{"compound": "Mg2ZnTe3", "space_group": "Cc", "system": "Te-site I (site 2 of 3), x_I = 16.7%", "method": "HSE06 hybrid DFT", "theoretical widest gap near the Fermi level [eV]": 2.054, "theoretical gap between filled and empty levels [eV]": 0.000}
{"compound": "VNICl3", "system": "Cl-site S (site 3 of 3) in a sheet, x_S = 16.7%", "method": "HISS", "remark": "doubtful", "work function [eV]": 7.31}
{"compound": "(100) ordered Sn0.5Ge0.5S0.5Se0.5 surface", "space_group": "Pmmn", "system": "4.0 Å thick layer", "method": "GGA-PBEsol", "surface energy [J/m2]": 0.20}
{"compound": "ordered Ti2HfIr2CoAl0.5Ga1.5", "space_group": "Fmm2", "method": "r2SCAN meta-GGA", "density of states within about 0.4 eV of the Fermi level [states/eV per atom]": 0.690, "energy of mixing from Ti2HfIr2CoAl2 and Ti2HfIr2CoGa2 in the P-4m2 structure [meV/atom]": 2.355}
{"compound": "InP (indium monophosphide)", "system": "(100) surface slab, ca. 14 Å thick, outermost phosphorus exchanged for antimony", "method": "vdW-DF3-opt2", "ionization energy [eV]": 4.30}
{"compound": "PdAu3Sn6", "space_group": "P21/c", "method": "GGA-PBEsol", "bulk modulus [GPa]": 78}
{"compound": "CdSe (cadmium(II) selenide)", "system": "(10-10) surface slab, slab thickness of about 11 Å", "method": "HSE06@PBE", "theoretical smallest direct gap [eV]": 1.935}
{"compound": "Cd6HgSe7", "space_group": "R3m", "system": "neutral Li interstitial, 42-atom cell, from the pure elements", "method": "optB88-vdW", "remark": "doubtful: it includes the strain energy of another functional's geometry", "formation energy [eV]": -0.83}